ωB97M-V//ωB97X-D3(BJ) gives gaseous NiMe2 (name: dimethylnickel) a Ni 3d share of the extra electron's orbital in the relaxed anion of 67 %, a Ni 4s share of the extra electron's orbital in the relaxed anion of 28 % and a root-mean-square radius of the extra electron's orbital in the relaxed anion of 1.3 Å.

ωB97M-V//ωB97X-D3(BJ) predicts that gaseous Ni(MeCp)F (name: fluoro(methylcyclopentadienyl)nickel) has a Ni 3d share of the extra electron's orbital in the relaxed anion of 73 %, a C 2p share of the extra electron's orbital in the relaxed anion of 13 %, a Ni 4s share of the extra electron's orbital in the relaxed anion of 11 % and a root-mean-square radius of the extra electron's orbital in the relaxed anion of 1.4 Å.

ωB97M-V//ωB97X-D3(BJ) predicts that gaseous NiOI (name: iodooxonickel) has a Ni 3d share of the extra electron's orbital in the relaxed anion of 70 %, a Ni 4s share of the extra electron's orbital in the relaxed anion of 19 %, a O 2p share of the extra electron's orbital in the relaxed anion of 10 % and a root-mean-square radius of the extra electron's orbital in the relaxed anion of 1.1 Å.

ωB97M-V//ωB97X-D3(BJ) predicts that gaseous Ni(MeCp)2 (name: bis(methylcyclopentadienyl)nickel) has a Ni 3d share of the extra electron's orbital in the relaxed anion of 69 %, a C 2p share of the extra electron's orbital in the relaxed anion of 22 %, a Ni 4s share of the extra electron's orbital in the relaxed anion of 8 % and a root-mean-square radius of the extra electron's orbital in the relaxed anion of 1.6 Å.